DFT results

| crystal | case | theory | remark | result |
|---|---|---|---|---|
| α-cristobalite SiO2(101) with 4.9 single silanols per nm² | C atom (in C7H12NOZr; bonded to 3 H and N; one of 2 alike) of the adsorbed product of the step O-Zr(C5H5)(NMe2)2* + H2O → O-Zr(C5H5)(NMe2)(OH)* + HNMe2 (earlier: ZrCp(NMe2)3 binds at O-H and loses NMe2 as HNMe2), coverage 0.61 per nm² | HSE06 ΔSCF on r2SCAN+rVV10 geometries | not checked against measurements; the product may have lower forms | carbon 1s binding energy minus that of carbon bonded to 3 hydrogen atoms and one nitrogen atom in gaseous ZrCp(NMe2)3 0.21 eV |
| clean Ru(0001) | C atom (in C14H16Ru; bonded to 3 H and C; one of 2 alike) of reacted Ru(EtCp)2 (split into C14H16Ru (on Ru) and 2 × H (on Ru)), coverage 0.99 per nm² | RPBE ΔSCF on r2SCAN+rVV10 geometries | not checked against measurements; other products may be lower; the hole is probably overscreened in this small cell; a charge-transfer final state, so the main line may lie higher | core-level C 1s binding-energy shift (relative to C bonded to 3 H and C in gaseous Ru(EtCp)2, after adding the adsorbate-free surface's work function) 0.15 eV |
| HfO₂ (amorphous, 6.7 surface OH per nm²) | C atom (bonded to 2 H and 2 C; 0.3 Å above the adsorbate-free surface's top heavy atom) of intact adsorbed BuSH, coverage 0.84 per nm² | PBEsol ΔSCF on r2SCAN+rVV10 geometries | not checked against measurements; one small patch, and a learned potential made the glass | core-level C 1s binding-energy shift (relative to C bonded to 2 H and 2 C in gaseous BuSH, 1.52 and 1.53 Å from its heavy neighbours) -0.99 eV |